With WC, we obtain for In2 N1 P1 in No. 115 a lowest optical-branch frequency at the BZ center (negative for an imaginary mode) of 80.08 cm⁻¹.
With MACE-MPA-0 (machine-learned potential), we obtain for Ir1 La1 O6 Pb2 in No. 148 a lowest optical-branch frequency at the BZ center (negative for an imaginary mode) of 47.86 cm⁻¹.
With PBE, we obtain for Hf1 O6 Pb1 Sn1 Sr1 in No. 47 (at p = 12 GPa) a lowest optical-branch frequency at the BZ center (negative for an imaginary mode) of -170.8 cm⁻¹.
With SevenNet-l3i5 (machine-learned potential), we obtain for tetragonal La2CoO4 in No. 139 a lowest optical-branch frequency at the BZ center (negative for an imaginary mode) of 39.50 cm⁻¹.